dissociation of adsorbed Mo(NH)(PF3) into adsorbed MoN(PF3) and H on Mo/N-terminated β-Mo2N(001)
functional: rev-vdW-DF2
remark: the barrier may be far too high, as the path may not begin at the reactant's lowest pose
transition-state N–H bond length for the bond being broken: 1.52 Å
magnitude of the TS imaginary frequency with the slab atoms held fixed: 1164 cm-1
net atomic Bader charges summed over the adsorbate in the transition state: -0.78 e
zero-point energy contribution to the forward activation barrier: -0.14 eV

Ge–Si bond oxidation by peracetic acid (PAA) in water for the Ge(OSiH3)3-SiH3 cluster model of SiGe beneath its native oxide, 3 further explicit waters, etchant at 1 mol/L, multistep oxidation
functional: ωB97M-V/SMD//B3LYP-D4
remark: this method missed its lab check; no saddle was found, so a constrained structure stands in for it
ΔE‡_el (separated reactants → TS1, Si-O bond formation): -22.7 kJ/mol

reaction MoH(Cp)* → MoH* + (Cp)* on Mo(111)
functional: r2SCAN+rVV10//rev-vdW-DF2
remark: the same calculation in rev-vdW-DF2 missed its lab check
transition-state energy relative to the adsorbed reactant: 1.05 eV

Cl_O defect in melt-quenched amorphous InGaZnO4 (quench rate: 270 K/ps), at an O site originally bonded to Ga at 1.83 Å, Zn at 2.02 Å, In at 2.14 Å, In at 2.21 Å, Fermi level at the conduction band minimum, against ½Cl2 and ½O2
functional: HSE06 (relaxed in HSE06)
remark: a learned potential made the glass; not checked against measurements; one site in one model
defect formation energy, q = +1: 2.99 eV

disilicon dinitride oxide (#36), interstitial ruthenium (Ru_{i}) diffusion, path: the lowest for long-range travel along one line, charge +1
functional: r2SCAN meta-GGA
remark: a rival form or path lies close; the supercell may bias an open shell's anisotropy; not checked against measurements
ΔP_min, lowest principal value of the transition-state elastic dipole tensor less the orientational average of the ground-state one (P > 0 for expansion): 1.7 eV
intermediate principal value of the saddle-point elastic dipole tensor relative to the orientation-averaged ground state (positive = expansive): 3.5 eV
largest principal value of the saddle-point elastic dipole tensor relative to the orientationally averaged ground-state dipole tensor (positive for lattice expansion): 9.3 eV

Mo(CO)6 bound to hydroxylated monoclinic HfO2(-111), areal OH densities: terminal 2.3/nm², bridging 2.3/nm², coverage 0.76 per nm², intact
functional: ωB97M-V//r2SCAN+rVV10
remark: not checked against measurements; a bond of the surface opens
binding energy to the surface (negative if bound): -0.97 eV

anatase TiO2 (I41/amd), Cu on Ti's site, charge +2, spin 5/2, about Cs symmetry, nucleus: O with 3 Ti at 1.91 to 2.03 Å, 3.88 Å from the atom with the most spin, mean of 2 alike
functional: HSE06 hybrid DFT
remark: a lower, rearranged state exists
Np↑ − Np↓ in the atom's PAW sphere: 0.045 electrons

gas-phase reaction GaF3 + H2O → GaF2(OH) + HF
functional: transition-state theory on ωB97M(2)//PBE0-D3(BJ)
remark: not checked against measurements; the saddle lies below the separated products; the reactants first form a complex; the barrier from the reactants' complex may be much higher
log10 of the pseudo-first-order rate coefficient (s⁻¹) at 200 °C under 100 Pa of the co-reactant: 5.8
log10 of the pseudo-first-order rate coefficient (s⁻¹) at 300 °C under 100 Pa of the co-reactant: 5.7
log10 of the pseudo-first-order rate coefficient (s⁻¹) at 400 °C under 100 Pa of the co-reactant: 5.3

solid Rh(nbd)(C5H5), molecular crystal, space group C2/c, 8 formula units per primitive cell, hypothetical packing copied from the Co analogue, an ordered model of a disordered crystal
functional: r2SCAN-D4//rev-vdW-DF2
remark: the same calculation in rev-vdW-DF2 missed its lab check on differences between like compounds
E_sub (no ZPE or thermal corrections): 88.0 kJ/mol
Δ_subH at 298 K (approximated by static Δ_subE − 2RT): 83.0 kJ/mol
D4 vdW part of the vibrationless sublimation energy: 58.8 kJ/mol

magnesia, boron–boron defect pair (B_{Mg}–B_{Mg}), charge 0, C2 symmetry, local vibrational mode: the 6th highest of 6
functional: r2SCAN meta-GGA
remark: the structure may be metastable in r2SCAN; may lie within the host's longitudinal optical band
E_kin(atom)/E_kin(mode) for the other of the two B atoms in the defect: 0.30
KE(B)/KE(mode) for one of the defect's two B atoms: 0.16
proportion of the vibrational mode's kinetic energy carried by an O neighbour 1.49 Å away from the B of the defect (greater share of 2 such neighbours): 0.09
fraction of the mode's kinetic energy on an O atom 1.49 Å from the defect's B (smaller fraction of 2 such atoms): 0.05
fraction of the mode's kinetic energy on one O atom 1.61 Å from the defect B atom: 0.02
fraction of the mode's kinetic energy on one O atom 1.62 Å from the defect B atom: 0.02

decomposition of *C2H5 to *CH3 and *CH2 over ScSi(010) terminated by both Sc and Si (lattice constants c < a < b)
functional: r2SCAN+rVV10//rev-vdW-DF2
remark: not checked against measurements; the program warned about an electronic state
reaction energy with each species adsorbed separately: 0.62 eV

bare InP(110), C atom (in C2H6N; bonded to 3 H and N; one of 2 alike) of the adsorbed product of the step SiMe3(NMe2) → SiMe3* + NMe2*, coverage 0.68 per nm²
functional: r2SCAN on r2SCAN+rVV10 geometries
remark: the product may have lower forms
Bader charge on C in the ground state: 0.44 e
Bader atomic charge q(C) in the core-hole final state, hole charge counted: -0.77 e
Bader electrons gained by the adsorbate upon core-hole creation (overestimates the charge transfer): 0.23

the reaction MoOCl2* → MoOCl* + Cl* on Mo/Si-terminated tetragonal MoSi2(110)
functional: harmonic transition-state theory on optB88-vdW//rev-vdW-DF2
remark: the same calculation in rev-vdW-DF2 missed its lab check on barriers; the saddle has no imaginary mode on a rigid slab
log10(kf/s⁻¹) at 200 °C: 11.2
log10(kf/s⁻¹) at 300 °C: 11.6
log10(kf/s⁻¹) at 400 °C: 11.8
log10 of the backward rate constant in site⁻¹ s⁻¹ at 300 °C and unit coverages: 11.1

a-InGaZnO (In:Ga:Zn = 4:2:3), 14 O atoms (those within 4 Å of the defect) at an O vacancy holding one H (charge -1; as H on metal; the missing O was bonded to 2 In and 1 Ga; nearest metals In at 1.9 Å, In at 2.1 Å, Ga at 2.9 Å, In at 3.1 Å and Ga at 3.2 Å)
functional: r2SCAN meta-GGA
remark: not checked against measurements; a learned potential made the glass; it may ionize in a larger cell; metals trap two of the electrons, and in HSE06 such forms are almost never as stable as charge +1; includes a lasting rearrangement of the glass; without the cell's charged background, about 0.2 eV higher per unit of positive charge
average initial-state O 1s core-level binding energy shift relative to the same atoms in the defect-free structure: -0.04 eV

gas-phase reaction In(NH2)(NMe2)2 → In(NH2)(NMe2) + NMe2
functional: a collision-limit estimate on ωB97M-V//PBE0-D3(BJ)
remark: not checked against measurements
upper-bound log10 k(p→∞) at 200 °C, with k in s⁻¹: -7.0
upper-bound log10 k(p→∞) at 300 °C, with k in s⁻¹: -2.4
upper-bound log10 k(p→∞) at 400 °C, with k in s⁻¹: 0.8

gas-phase reaction Bi(NHtBu)3 → Bi(NH2)(NHtBu)2 + Me2C=CH2
functional: r2SCAN-D4//PBE0-D3(BJ)
remark: not checked against measurements
enthalpy of activation, ΔH‡, at T = 298 K for one step: 241.5 kJ/mol

(11-22)[1-100] symmetric tilt grain boundary in AlB2-type TiB2
functional: r2SCAN + Landauer transport
remark: this method missed its lab check on pure metals' clean boundaries
specific resistance: 4.37 fΩ m²
electron reflection coefficient R (mean): 58.8 %
areal Landauer conductance: 0.1345 ×10¹⁵ S/m²

HfSiO4 (amorphous), one N2 molecule, at one cell's lowest site, centred 3.1 Å from the nearest atom of the undisturbed glass, closest contact N to Hf 2.71 Å
functional: r2SCAN on r2SCAN+rVV10 geometries
remark: not checked against measurements; a learned potential made the glass; bonds of the glass change
insertion energy (from the gas phase, negative when bound): -0.19 eV

amorphous Ga-Zn mixed oxide with a molar Ga-to-Zn ratio of 5:1, O atom (bonded to 2 Ga and 1 Zn; 3.69 Å from the defect) at interstitial H (charge +1; as a hydroxyl; nearest metals Ga at 2.5 Å, Ga at 2.5 Å, Zn at 2.6 Å, Zn at 2.9 Å and Ga at 3.1 Å)
functional: LAK on r2SCAN geometries
remark: such values missed their lab check; a learned potential made the glass
¹⁷O quadrupole coupling constant (C_Q): 5.28 MHz

the reaction CCHCHCHCHC* → CHCHCHCHC* + C* on Ir(111)
functional: r2SCAN+rVV10//rev-vdW-DF2
remark: the same calculation in rev-vdW-DF2 missed its lab check
transition-state energy relative to the adsorbed reactant: 2.11 eV

the aqueous equilibrium [Al(H2O)6]³⁺ + C7H5O2⁻ ⇌ [Al(C7H5O2)(H2O)5]²⁺ + H2O, ligand, in any protonation state: benzoate
functional: r2SCAN-D4/SMD//B3LYP-D4 with 12 explicit outer waters
remark: the same calculation in ωB97M-V/SMD missed its lab check; the method's mean absolute error on like measurements is 1.9 log units
log10 K_assoc at T = 25 °C: 3.2

FE PbTiO3 (tetragonal, P4mm, (001) orientation) between the Rh-terminated faces of two RhAl(001) electrodes shorted together, 16 cation planes thick, ending in TiO2 below and PbO above, CsCl-type RhAl strained to fit the film, abrupt single-domain model, polarized away from the top interface
functional: PBEsol on r2SCAN+rVV10 geometries
remark: not checked against measurements; the electrode is strained by up to 7.8%; carriers spilled into the film in r2SCAN+rVV10, so barriers and fields reflect a pinned band edge, not the interface
out-of-plane electric field Ez inside the film (negative if antiparallel to P): -3.4 MV/cm

uncovered (111) face of CoSi2 with a terminal silicon–cobalt–silicon trilayer, C atom (in C4H10Ga; bonded to 3 H and C; one of 2 alike) of reacted GaEt3 (split into C4H10Ga (on Co and Si) and C2H5 (on Si)), coverage 0.91 per nm²
functional: r2SCAN ΔSCF on r2SCAN+rVV10 geometries
remark: its lab check passed, but had no case like this; other products may be lower
binding energy of the C 1s photoemission line (zero at the Fermi level, calibrated using one measured line): 283.94 eV

polar orthorhombic (Pca21) HfO2 with Gd on 3.12% of the cation sites and Ta on 3.12% of the cation sites, stress-free, one quasi-random Hf30GdTaO64 cell, uniform polarization reversal with oxygen crossing the cation planes, through Pbcm
functional: r2SCAN+rVV10
remark: 4f levels left out
volume per cation site at the transition state: 32.46 Å3
calculated band-gap energy (at the transition state): 4.29 eV